First-principles data

PBE run on In3BAs4 (Pm, monoclinic), uniaxial strain ε = +4.5% along [010] finished: E(ε) − E(0) = 9.946 meV/atom, σ_uniaxial (tensile > 0) = 2.770 GPa
MEAM (force field) run on silicon carbide (SiC) (R-3m, rhombohedral), uniaxial strain ε = -1.6% along [11-20] finished: E(ε) − E(0) = 3.087 meV/atom, σ_uniaxial (tensile > 0) = -6.374 GPa
PBEsol run on InAlO3 (R3c), +2% biaxial strain in the (0001) plane, other dimensions held finished: E(ε) − E(0) = 12.28 meV/atom, mean in-plane stress σ_∥ (positive = tensile) = 9.681 GPa
PET-MAD-S 1.6 (machine-learned potential) run on SnSb2Te4, free-standing 2D crystal, in-plane ε_xx = ε_yy = +3% finished: E(ε) − E(0) = 9.802 meV/atom, average in-plane stress (tensile positive) = 2.125 N/m
MACE-MPA-0 (machine-learned potential) run on AsSbSTe2, free-standing 2D crystal, in-plane ε_xx = ε_yy = -2% finished: E(ε) − E(0) = 6.013 meV/atom, average in-plane stress (tensile positive) = -1.711 N/m
PBEsol run on SrTaP2Cl (Ima2), +3.6% biaxial strain in the (001) plane, other dimensions held finished: E(ε) − E(0) = 32.21 meV/atom, mean in-plane stress σ_∥ (positive = tensile) = 5.864 GPa
CHGNet 0.3.0 (machine-learned potential) run on CuGaW2O8 (P2, monoclinic), (100)-plane biaxial strain: +1.5%, cell clamped out of plane finished: E(ε) − E(0) = 4.583 meV/atom, mean in-plane stress σ_∥ (positive = tensile) = 4.178 GPa
CHGNet 0.3.0 (machine-learned potential) run on GeSi2O6 (C222, orthorhombic), uniaxial strain ε = +3% along [010] finished: E(ε) − E(0) = 3.276 meV/atom, σ_uniaxial (tensile > 0) = 2.427 GPa
LDA run on Hg2Cd2SeSTe2 (Pmm2, orthorhombic), ε_biax = -0.5% in the (001) plane finished: E(ε) − E(0) = 0.240 meV/atom, mean in-plane stress σ_∥ (positive = tensile) = -0.226 GPa
rigid-ion Morse (force field) run on Mg3Zn5O8 (P3m1, trigonal), ε_biax = +1% in the (11-20) plane finished: E(ε) − E(0) = 1.078 meV/atom, mean in-plane stress σ_∥ (positive = tensile) = 1.504 GPa
PBEsol run on Sb4Se2STe3 (Cm), +4.5% biaxial strain in the (010) plane finished: E(ε) − E(0) = 15.54 meV/atom, mean in-plane stress σ_∥ (positive = tensile) = 1.706 GPa
PBEsol run on sodium hexafluoroantimonate (NaSbF6) (Fm-3m, cubic), uniaxial strain ε = +0.8% along [110] finished: E(ε) − E(0) = 0.027 meV/atom, σ_uniaxial (tensile > 0) = 0.103 GPa
RPBE run on RbPb2PBr2 (P-6m2, hexagonal), ε_biax = -1% in the (0001) plane finished: E(ε) − E(0) = 1.046 meV/atom, mean in-plane stress σ_∥ (positive = tensile) = -0.491 GPa
r2SCAN run on TlSe-type InGaSe2 (I4/mcm, tetragonal), (100)-plane biaxial strain: -4.5%, cell clamped out of plane finished: E(ε) − E(0) = 32.00 meV/atom, mean in-plane stress σ_∥ (positive = tensile) = -4.729 GPa
LDA run on SrZrN2 (R-3m, rhombohedral), ε_biax = -1.6% in the (0001) plane finished: E(ε) − E(0) = 9.538 meV/atom, mean in-plane stress σ_∥ (positive = tensile) = -6.666 GPa
PET-OMat-S (machine-learned potential) run on ilmenite (TiFeO3), ε_biax = +3% in the (0001) plane finished: E(ε) − E(0) = 19.34 meV/atom, mean in-plane stress σ_∥ (positive = tensile) = 9.311 GPa